Simulation summary

Compound & System & Theory & Remark & ε$_{vert}$(0→+1) − E$_{VBM}$(In$_{0.5}$Ga$_{0.5}$As) [eV] & Lattice relaxation energy following the vertical 0 → +1 transition [eV] & ΔQ between the relaxed geometries of charge states +1 and 0 [amu^½ Å] \\
\hline
interstitial H near the interface of pseudomorphic In0.5Ga0.5As on InP(001) & 7.0 Å into the InP from interface 1, bonded to 1 P at charge +1, bonded to 1 In at charge -1 & HSE06 & one site in one model; one charge is only metastable; its depth differs with its charge; this method missed its lab check; includes rebonding & 0.43 & 0.72 & 7.8 \\